First-principles data

Formula	Symmetry	Case	Method	σ_uniaxial (tensile > 0) [GPa]
trigonal Sn2GeTe3	P-3m1, no. 164	+1% uniaxial strain along [0001]	r2SCAN	0.266